Simulation summary

Crystal; Method; Remark; Specific resistance [fΩ m²]; Average reflection probability R [%]; Ballistic Landauer conductance per unit area [×10¹⁵ S/m²]
Σ25 (534)[11-2] symmetric tilt grain boundary in bcc Nb; LAK + Landauer transport; "the same calculation in r2SCAN missed its lab check; may depend on the cell's size; the boundary changed form in its last relaxation"; 0.620; 53.4; 0.8616